DFT results

When BaSrSn2Se4 (space group P2/m) is calculated with GGA-PBEsol, the calculated lowest direct band-gap energy E_dir is 0.915 eV.
We ran TPSS on Sn4N (space group Cmmm) and found that its cell volume per atom is 22.9 Å³/atom.
We ran GGA-PBEsol on Rb2K3AuO2Te (space group Pmm2) (on the lattice of Rb2K3AgO2Te) and found that its static dielectric constant κ is 8.1.
We ran PBE0-1/3+SOC on BaRa2PbF8 (space group P4/mmm) and found that its transverse wave speed c_T in a polycrystalline solid is 1.906 km s⁻¹ and its elastic-constant Debye temperature T_D is 234.1 K.
When OsGaCl6 (space group R-3m) is calculated with PET-OMat-S (machine-learned potential) (remark: not the ground state), the bulk modulus is 5 GPa.
We ran r²SCAN on NbMoCN (space group R3m) (P = 5 GPa) and found that its dilatation ΔV/V is -1.635 %.
When Sr2CaZn (space group P4mm) is calculated with SevenNet-0 (machine-learned potential), the C44 is 8.38 GPa, the ν_H is 0.290, the longitudinal wave velocity of the polycrystalline aggregate is 3.148 km s⁻¹, the transverse wave speed c_T in a polycrystalline solid is 1.713 km s⁻¹ and the elastic-constant Debye temperature T_D is 167.6 K.
When ordered HfS1.25Te0.75 (space group P3m1) is calculated with r2SCAN+rVV10, the ΔE_f is -1.51 eV atom⁻¹.
We ran GGA-PBEsol on YPt3B2 (space group P6/mmm) and found that its ΔE_f is -0.61 eV atom⁻¹.
We ran HSEsol on ScAu5 (space group F-43m) (constrained to the YAu5 lattice) and found that its calculated band gap is 0.00 eV.
When Sc3N2S (space group Immm) is calculated with r²SCAN (remark: without LO-TO splitting), the highest Γ-point phonon frequency is 497 cm⁻¹.
We ran MACE-MPA-0 (machine-learned potential) on BaGeAs2O8 (space group C2/m) and found that its ΔE_f is -1.87 eV atom⁻¹.
When LiRhF4 (space group Cmmm) (under uniaxial strain of +1.2% in the [010] direction) is calculated with GGA-PBEsol, the total energy per atom referenced to zero strain is 0.153 meV atom⁻¹ and the axial stress under uniaxial loading (tensile positive) is 0.350 GPa.
When Mg2Cd4TeSSe4 (space group C2/m) is calculated with GGA-PBEsol (remark: without LO-TO splitting), the highest Γ-point phonon frequency is 241 cm⁻¹.
We ran r²SCAN on CsMgAs (space group C2/m) and found that its ΔE_f is -0.81 eV atom⁻¹.
We ran MS2 on Hf2MoAu (space group Fm-3m) and found that its density of electronic states g(E) within roughly 0.2 eV on either side of the Fermi level is 0.770 states/eV per atom and its mean Fermi velocity ⟨v_F⟩ is 4.024 10⁵ m/s.
We ran HISS+SOC on LaNi2PC (space group Cmcm) (constrained to the LaNi2PN lattice) and found that its calculated band gap is 0.00 eV.
We ran HSE06@PBE on Cd2HgS3 (space group Imm2) and found that its calculated band gap is 1.45 eV.
We ran PET-OMat-S (machine-learned potential) on Ti2NiPt (space group P4mm) and found that its bulk modulus is 143 GPa.
When CaLu3 (space group P-6m2) is calculated with GGA-PBEsol (remark: doubtful), the in-plane Drude plasma frequency is 2.142 eV.
When Mg2CdZn2Te5 (space group I-4m2) is calculated with r2SCAN+D4 (remark: without LO-TO splitting), the highest Γ-point phonon frequency is 300 cm⁻¹.
We ran r²SCAN on SiZrCN (space group R3m) and found that its ΔE_f is -0.49 eV atom⁻¹.
We ran r²SCAN on B2 PdCu (space group Pm-3m) (P = 16 GPa) and found that its cell length a is 2.906 Å, its ρ is 11.51 g cm⁻³, its average nearest-neighbor distance is 2.516 Å, its minimum first-shell coordination distance d_min of Cu is 2.516 Å, its longest Cu–X distance (X = first-shell neighbor) is 2.516 Å and its dilatation ΔV/V is -7.300 %. As measured, PdCu (CsCl type, Pm-3m) at ambient pressure has a = 2.99 Å.
When PtAg3 (space group Pm-3m) (at 8 GPa) is calculated with SevenNet-l3i5 (machine-learned potential), the cell volume per atom is 16.3 Å³/atom.
We ran r²SCAN on Cs2ZnCl2Br2 (space group I4/mmm) (on the lattice of Cs2CdCl2Br2) (remark: without LO-TO splitting) and found that its highest Γ-point phonon frequency is 198 cm⁻¹.
We ran r²SCAN on Al4PAs3 (space group Pmm2) (-3% uniaxial strain along [001]) (remark: without LO-TO splitting) and found that its highest Γ-point phonon frequency is 426 cm⁻¹.
We ran r²SCAN on Cr3Si-type Nb3Si (under uniaxial strain of +0.5% in the [110] direction) and found that its ρ is 7.675 g cm⁻³, its average nearest-neighbor distance is 2.624 Å, its minimum first-shell coordination distance d_min of Si is 2.849 Å, its longest Si–X distance (X = first-shell neighbor) is 2.859 Å and its average transverse strain is -0.161 %. Measurements on unstrained Nb3Si (hexagonal) find a density of 7.8 g/cm³.
When Zn4SeS2Te (space group Cm) (under uniaxial strain of +3.6% in the [100] direction) is calculated with r²SCAN, the calculated band gap is 1.07 eV.
When NbMoPt4 (space group Pmmm) is calculated with PET-MAD-S 1.6 (machine-learned potential), the bulk modulus is 225 GPa.
We ran GGA-PBEsol on ZrPdSi (space group Pnma) and found that its bulk modulus is 177 GPa.
When Mg3Te2Cl2 (space group I213) is calculated with PET-MAD-S 1.6 (machine-learned potential) (remark: without LO-TO splitting), the highest Γ-point phonon frequency is 331 cm⁻¹.
We ran r2SCAN+D3(BJ)-ATM on Sr2HfSnO6 (space group C2/m) and found that its hole effective mass (harmonic mean over directions) is 2.058 m0.